First-principles data

crystal, space group, case, theory, remark, surface energy per unit area [J/m²]
Cs2SrCdI6, R3, (11-20) surface, r2SCAN+rVV10, perhaps lowered by a distortion, 0.15
KNaTi2Te4, P-3m1, (10-11) surface, r2SCAN meta-GGA, -, 0.29
MgPt3O4, Cmmm, (201) surface, r2SCAN meta-GGA, -, 1.28
CsRbCu4F12, Pmn21, (101) surface, r2SCAN+rVV10, may be polar, 0.53
Fe5Co3Al20, Amm2, (100) surface, r2SCAN meta-GGA, -, 1.60
K4PbO4, P-1, (101) surface, r2SCAN meta-GGA, -, 0.35
hauerite (MnS2), Pa-3, (100) surface, r2SCAN+rVV10, -, 0.58
Li2YMn2Zr2N6H, Cm, (001) surface, r2SCAN meta-GGA, may be polar, 1.03
Mg2NiRh5B2, P4/mbm, (311) surface, r2SCAN meta-GGA, -, 2.13
MnFeB, C2/m, (20-1) surface, r2SCAN meta-GGA, -, 2.44
FeRhAl2, I4/mmm, (100) surface, r2SCAN meta-GGA, -, 2.04
KV2NSe2, P4/mmm, (001) surface, r2SCAN meta-GGA, -, 0.30